formula; space group; method; energy above the convex hull [meV atom⁻¹]; ρ_calc [g/cm^3]
O4ScW; Cmmm; r2SCAN+U; 0.0; 6.93